- amorphous InGaZnO_x (In/Ga/Zn molar ratio 10/1/1), O atom (neighbours Ga at 1.84 Å (which has 4 O), In at 2.05 Å (6 O), In at 2.10 Å (5 O); 3.77 Å from the defect) at interstitial H (charge -1; as H on metal; nearest metals Zn at 1.9 Å, Ga at 2.0 Å, In at 2.1 Å, In at 3.1 Å and In at 3.1 Å): DFT (r2SCAN) (remark: such values missed their lab check; a learned potential made the glass; usually not the lowest form at this charge) quadrupole coupling C_Q of ¹⁷O 4.43 MHz, field-gradient asymmetry η 0.38
- amorphous In-Ga-Zn oxide (In:Ga:Zn = 1:1:2), O atom (bonded to 1 Ga and 3 Zn; 2.71 Å from the defect) at an O vacancy with one H 3.4 Å away (charge -1; as H on metal; the missing O was bonded to 1 Ga and 3 Zn; the metals nearest to the vacant site are Zn at 1.5 Å, Ga at 1.6 Å, Zn at 2.8 Å, Zn at 3.3 Å and Zn at 3.4 Å): DFT (r2SCAN) (remark: such values missed their lab check; a learned potential made the glass; metals trap two of the electrons, and in HSE06 such forms are almost never as stable as charge +1) quadrupole coupling C_Q of ¹⁷O 2.36 MHz, field-gradient asymmetry η 0.78
- amorphous In-Zn-O with In:Zn = 2:1, O atom (bonded to 3 In; 2.96 Å from the defect) at an O vacancy holding one H (charge +1; as H on metal; the missing O was bonded to 3 In; nearest metals In at 1.7 Å, In at 2.0 Å, In at 3.3 Å, Zn at 3.5 Å and In at 3.6 Å): DFT (r2SCAN) (remark: such values missed their lab check; a learned potential made the glass; includes a lasting rearrangement of the glass) quadrupole coupling C_Q of ¹⁷O 4.45 MHz, field-gradient asymmetry η 0.24
- amorphous In-Ga-O with In:Ga = 1:5, O atom (bonded to 3 Ga; 3.84 Å from the defect) at an O vacancy (charge 0; the missing O was bonded to 1 In and 2 Ga; nearest metals Ga at 1.5 Å, In at 1.8 Å, Ga at 2.3 Å, Ga at 3.2 Å and Ga at 3.4 Å): DFT (r2SCAN) (remark: such values missed their lab check; a learned potential made the glass) quadrupole coupling C_Q of ¹⁷O 6.63 MHz, field-gradient asymmetry η 0.35
- amorphous InGaZnO_x (In/Ga/Zn molar ratio 2/1/3), O atom (bonded to 1 In, 1 Ga and 2 Zn; 3.11 Å from the defect) at interstitial H (charge -1; as H on metal; nearest metals Ga at 1.6 Å, In at 1.9 Å, Zn at 2.7 Å, Zn at 3.0 Å and Ga at 3.2 Å): DFT (r2SCAN) (remark: such values missed their lab check; a learned potential made the glass; usually not the lowest form at this charge) quadrupole coupling C_Q of ¹⁷O 2.60 MHz, field-gradient asymmetry η 0.86
- amorphous InGaZnO_x (In/Ga/Zn molar ratio 1/3/6), O atom (bonded to 1 In and 3 Zn; 2.61 Å from the defect) at an O vacancy (charge 0; the missing O was bonded to 1 Ga and 3 Zn; nearest metals Zn at 1.4 Å, Ga at 1.6 Å, Zn at 2.4 Å, Zn at 2.6 Å and Zn at 3.3 Å): HSE06 on r²SCAN geometries (remark: such values missed their lab check; a learned potential made the glass; includes a lasting rearrangement of the glass) quadrupole coupling C_Q of ¹⁷O 2.60 MHz
- amorphous InGaZnO_x (In/Ga/Zn molar ratio 3/2/1), O atom (bonded to 3 In and 1 Ga; 3.15 Å from the defect) at an O vacancy (charge +2; the missing O was bonded to 4 In; nearest metals In at 2.2 Å, In at 2.4 Å, In at 2.5 Å, In at 2.5 Å and In at 3.0 Å): LAK on r²SCAN geometries (remark: such values missed their lab check; a learned potential made the glass) quadrupole coupling C_Q of ¹⁷O -1.82 MHz
- amorphous Ga-Zn-O with Ga:Zn = 1:1, O atom (bonded to 2 Ga and 1 Zn; 3.54 Å from the defect) at an O vacancy with one H 3.9 Å away (charge -1; as H on metal; the missing O was bonded to 3 Ga; the metals nearest to the vacant site are Ga at 1.3 Å, Ga at 1.5 Å, Zn at 1.8 Å, Zn at 3.2 Å and Zn at 3.3 Å): HSE06 on r²SCAN geometries (remark: such values missed their lab check; a learned potential made the glass; metals trap two of the electrons) quadrupole coupling C_Q of ¹⁷O 5.85 MHz
- amorphous In-Zn-O with In:Zn = 1:2, O atom (bonded to 2 In and 3 Zn at 1.96 to 2.46 Å), defect-free quenched configuration #7: r²SCAN with semicore states (remark: such values missed their lab check; a learned potential made the glass) quadrupole coupling C_Q of ¹⁷O -2.11 MHz
- amorphous In-Ga-O with In:Ga = 2:1, O atom (bonded to 3 In and 1 Ga; 2.49 Å from the defect) at an O vacancy (charge +2; the missing O was bonded to 2 In and 1 Ga; nearest metals Ga at 2.0 Å, In at 2.2 Å, In at 2.6 Å, In at 3.0 Å and Ga at 3.4 Å): HSE06 on r²SCAN geometries (remark: such values missed their lab check; a learned potential made the glass) quadrupole coupling C_Q of ¹⁷O 2.85 MHz
- amorphous InGaZnO_x (In/Ga/Zn molar ratio 1/1/4), O atom (bonded to 2 Ga and 2 Zn; to 2 Ga and 1 Zn without the defect; 3.39 Å from the defect) at an O vacancy holding one H (charge -1; as H on metal; the missing O was bonded to 2 Ga and 2 Zn; nearest metals Zn at 1.3 Å, Ga at 1.9 Å, Ga at 2.4 Å, Zn at 2.5 Å and Zn at 2.9 Å): HSE06 on r²SCAN geometries (remark: such values missed their lab check; a learned potential made the glass; metals trap two of the electrons, and in HSE06 such forms are almost never as stable as charge +1; the sign means little, as η is near 1) quadrupole coupling C_Q of ¹⁷O 3.60 MHz
- amorphous InGaZnO_x (In/Ga/Zn molar ratio 2/3/1), O atom (bonded to 3 Ga; to 1 In and 3 Ga without the defect; 3.48 Å from the defect) at an O vacancy holding one H (charge +1; as H on metal; the missing O was bonded to 1 In, 2 Ga and 1 Zn; nearest metals Ga at 2.0 Å, Zn at 2.1 Å, In at 2.3 Å, Ga at 2.4 Å and Ga at 3.4 Å): DFT (r2SCAN) (remark: such values missed their lab check; a learned potential made the glass; includes a lasting rearrangement of the glass) quadrupole coupling C_Q of ¹⁷O 3.89 MHz, field-gradient asymmetry η 0.75
- amorphous In-Ga-O with In:Ga = 3:1, O atom (bonded to 4 In; 2.51 Å from the defect) at interstitial H (charge -1; as H on metal; nearest metals In at 1.8 Å, In at 1.9 Å, In at 3.0 Å, In at 3.1 Å and In at 3.1 Å): HSE06 on r²SCAN geometries (remark: such values missed their lab check; a learned potential made the glass; usually not the lowest form at this charge) quadrupole coupling C_Q of ¹⁷O 2.04 MHz
- amorphous Ga-Zn-O with Ga:Zn = 1:5, O atom (bonded to 1 Ga and 2 Zn at 1.81 to 1.99 Å), defect-free quenched configuration #7: r²SCAN with semicore states (remark: such values missed their lab check; a learned potential made the glass) quadrupole coupling C_Q of ¹⁷O 3.88 MHz
- amorphous InGaZnO_x (In/Ga/Zn molar ratio 2/1/2), O atom (bonded to 1 In, 1 Ga and 2 Zn; 3.34 Å from the defect) at an O vacancy (charge +2; the missing O was bonded to 2 In and 1 Ga; nearest metals Ga at 2.0 Å, In at 2.2 Å, In at 2.5 Å, Ga at 3.3 Å and Zn at 3.6 Å): DFT (r2SCAN) (remark: such values missed their lab check; a learned potential made the glass; includes a lasting rearrangement of the glass) quadrupole coupling C_Q of ¹⁷O 2.51 MHz, field-gradient asymmetry η 0.73
- amorphous Ga-Zn-O with Ga:Zn = 5:1, O atom (bonded to 3 Ga; 3.20 Å from the defect) at an O vacancy (charge 0; the missing O was bonded to 2 Ga and 1 Zn; nearest metals Ga at 1.4 Å, Ga at 1.6 Å, Zn at 2.3 Å, Ga at 2.8 Å and Ga at 3.2 Å): DFT (r2SCAN) (remark: such values missed their lab check; a learned potential made the glass) quadrupole coupling C_Q of ¹⁷O 4.94 MHz, field-gradient asymmetry η 0.39
- amorphous Ga-Zn-O with Ga:Zn = 2:1, O atom (bonded to 3 Ga and 1 Zn; 2.44 Å from the defect) at an O vacancy holding one H (charge -1; as H on metal; the missing O was bonded to 3 Ga; nearest metals Ga at 1.7 Å, Ga at 1.8 Å, Ga at 2.2 Å, Zn at 2.9 Å and Ga at 3.1 Å): LAK on r²SCAN geometries (remark: such values missed their lab check; a learned potential made the glass; metals trap two of the electrons) quadrupole coupling C_Q of ¹⁷O -2.56 MHz
- amorphous Ga-Zn-O with Ga:Zn = 1:2, O atom (bonded to 3 Ga; 2.31 Å from the defect) at an O vacancy (charge 0; the missing O was bonded to 2 Ga and 1 Zn; nearest metals Zn at 1.5 Å, Ga at 1.9 Å, Ga at 2.4 Å, Ga at 2.9 Å and Zn at 3.2 Å): LAK on r²SCAN geometries (remark: such values missed their lab check; a learned potential made the glass; includes a lasting rearrangement of the glass) quadrupole coupling C_Q of ¹⁷O 5.19 MHz
- amorphous InGaZnO_x (In/Ga/Zn molar ratio 3/1/1), O atom (bonded to 3 In at 2.06 to 2.21 Å), defect-free quenched configuration #8: LAK on r²SCAN geometries (remark: such values missed their lab check; a learned potential made the glass) quadrupole coupling C_Q of ¹⁷O 3.17 MHz
- amorphous In-Zn-O with In:Zn = 1:5, O atom (bonded to 1 In and 3 Zn; 2.44 Å from the defect) at an O vacancy with one H 2.2 Å away (charge -1; as H on metal; the missing O was bonded to 4 Zn; the metals nearest to the vacant site are Zn at 1.6 Å, Zn at 1.6 Å, Zn at 1.9 Å, Zn at 2.3 Å and Zn at 3.4 Å): LAK on r²SCAN geometries (remark: such values missed their lab check; a learned potential made the glass; it may ionize in a larger cell; metals trap two of the electrons, and in HSE06 such forms are almost never as stable as charge +1) quadrupole coupling C_Q of ¹⁷O 2.65 MHz
- amorphous InGaZnO₄, O atom (bonded to 1 Ga and 2 Zn; 2.67 Å from the defect) at an O vacancy (charge +2; the missing O was bonded to 4 Zn; nearest metals Zn at 2.3 Å, Zn at 2.4 Å, Zn at 2.4 Å, Zn at 3.3 Å and Zn at 3.4 Å): LAK on r²SCAN geometries (remark: such values missed their lab check; a learned potential made the glass) quadrupole coupling C_Q of ¹⁷O 5.09 MHz
- amorphous In-Ga-O with In:Ga = 1:2, O atom (bonded to 1 In and 2 Ga; 3.99 Å from the defect) at interstitial H (charge -1; as a hydroxyl; nearest metals Ga at 2.4 Å, Ga at 2.6 Å, In at 2.7 Å, Ga at 2.9 Å and In at 2.9 Å): LAK on r²SCAN geometries (remark: such values missed their lab check; a learned potential made the glass; metals trap two of the electrons, and in HSE06 such forms are almost never as stable as charge +1; includes a lasting rearrangement of the glass) quadrupole coupling C_Q of ¹⁷O 5.70 MHz
- amorphous In-Zn-O with In:Zn = 5:1, O atom (bonded to 4 In; 2.61 Å from the defect) at an O vacancy holding one H (charge -1; as H on metal; the missing O was bonded to 3 In; nearest metals In at 1.7 Å, In at 1.9 Å, In at 2.3 Å, Zn at 3.0 Å and In at 3.8 Å): HSE06 on r²SCAN geometries (remark: such values missed their lab check; a learned potential made the glass; it may ionize in a larger cell; metals trap two of the electrons, and in HSE06 such forms are almost never as stable as charge +1) quadrupole coupling C_Q of ¹⁷O 2.43 MHz
- amorphous InGaZnO_x (In/Ga/Zn molar ratio 1/3/2), O atom (bonded to 2 Ga and 1 Zn; 2.76 Å from the defect) (the lower in coupling of 2 such) at an O vacancy (charge 0; the missing O was bonded to 1 In and 2 Ga; nearest metals Ga at 1.6 Å, Ga at 1.8 Å, In at 2.5 Å, Ga at 3.0 Å and Zn at 3.2 Å): LAK on r²SCAN geometries (remark: such values missed their lab check; a learned potential made the glass) quadrupole coupling C_Q of ¹⁷O 4.18 MHz